DFT results

- Sr2Pt2Al3GaSi2 in C2: DFT-LDA (remark: doubtful: it includes the strain energy of another functional's geometry) E<sub>mix</sub> (ref. SrPtAl<sub>2</sub>Si and SrPtGa<sub>2</sub>Si, both I4mm) 2.007 meV atom⁻¹